[rev-vdW-DF2] CH2OH adsorbed on Rh(111) precovered with 11.9 O per nm², 1.01 nm² cell (remark: the layer rearranges into a higher form than its reference, and a lower one may exist): adsorbate net charge from Bader charge analysis = 0.19 e, Δφ on adsorption = -0.50 eV, highest harmonic wavenumber of the adsorbate = 3489 1/cm